{"compound": "InGaZnO4 in the amorphous state", "system": "Ga atom (bonded to 4 O; 2.98 Å from the defect) at an O vacancy holding one H (charge +1; as H on metal; the missing O was bonded to 1 In and 2 Zn; nearest metals Zn at 2.0 Å, In at 2.1 Å, Zn at 2.3 Å, Ga at 2.8 Å and Ga at 3.0 Å)", "method": "r2SCAN", "remark": "such values missed their lab check; a learned potential made the glass", "⁷¹Ga quadrupole coupling constant (C_Q) [MHz]": 14.9, "η_Q": 0.21}
{"compound": "In-Ga-Zn oxide (amorphous, 1:3:2 metal atomic ratio)", "system": "Ga atom (bonded to 4 O; 2.98 Å from the defect) at interstitial H (charge -1; as a hydroxyl; nearest metals Zn at 2.4 Å, In at 2.7 Å, Ga at 2.7 Å, Zn at 2.7 Å and In at 2.8 Å)", "method": "r2SCAN", "remark": "such values missed their lab check; a learned potential made the glass; metals trap two of the electrons, and in HSE06 such forms are almost never as stable as charge +1; includes a lasting rearrangement of the glass", "⁷¹Ga quadrupole coupling constant (C_Q) [MHz]": -11.6, "η_Q": 0.61}
{"compound": "a-InGaO (In:Ga = 1:1)", "system": "Ga atom (bonded to 4 O at 1.81 to 1.88 Å), melt-quench model no. 3, without defects", "method": "r2SCAN", "remark": "such values missed their lab check; a learned potential made the glass", "⁷¹Ga quadrupole coupling constant (C_Q) [MHz]": 10.0, "η_Q": 0.86}
{"compound": "amorphous In-Ga-Zn oxide (In:Ga:Zn = 2:1:2)", "system": "Ga atom (neighbours O at 1.84, 1.87 and 1.87 Å; H at 1.57 Å; nearest metal In at 3.01 Å; 1.57 Å from the defect) at an O vacancy holding one H (charge +1; as H on metal; the missing O was bonded to 2 Ga and 1 Zn; nearest metals Ga at 1.8 Å, Zn at 2.1 Å, Ga at 2.3 Å, Zn at 2.9 Å and In at 3.2 Å)", "method": "HSE06 on r²SCAN geometries", "remark": "such values missed their lab check; a learned potential made the glass; the sign means little, as η is near 1", "⁷¹Ga quadrupole coupling constant (C_Q) [MHz]": 13.1, "η_Q": 0.95}